LaTlS2 in R3m, No. 160 was studied in PBEsol, where its electron effective mass equals 1.44 m_e.

Within r2SCAN, ZnCd3SeTe3 in R3m, No. 160 is found to have an electron effective mass of 0.10 m_e.

K4CdAs2 in R-3m, No. 166 was studied in WC, where its electron effective mass equals 0.23 m_e.

Within mTASK, BaGaAs in P3m1 is found to have an electron effective mass of 0.32 m_e.

Within r2SCAN, RbAuSeS in Pmc21, No. 26 is found to have an electron effective mass of 0.65 m_e.

Ge3Si in P-4m2 (at 4 GPa) was studied in LDA (remark: doubtful: the gap is so narrow that the bands may be inverted), where its electron effective mass equals 0.11 m_e.

BaCdTe2 in I-4m2, No. 119 was studied in WC (remark: doubtful), where its electron effective mass equals 0.31 m_e.

Within LDA, CsRbGeCl4 in I4mm, No. 107 is found to have an electron effective mass of 0.19 m_e.